Compound & Symmetry & System & Method & Remark & Isotropic hyperfine coupling constant of ¹⁷⁷Hf [MHz] & Axial part (A∥ − A$_{iso}$)/2 of the ¹⁷⁷Hf hyperfine tensor [MHz] \\
\hline
HfO2 & Pca21 & Al on Hf's site next to Si on Hf's site, charge 0, spin 1/2, about C1 symmetry, nucleus: Hf with 7 O at 2.04 to 2.25 Å, 2.25 Å from the atom with the most spin & DD-PBE0 on HSE06 geometries & a lower, rearranged state exists; the electron may be partly the host's own; the isotropic part lacks core polarization & -13.1 & -0.51 \\